ScCr2VO6 (space group R3) / r2SCAN+U / μ0M 0.23 T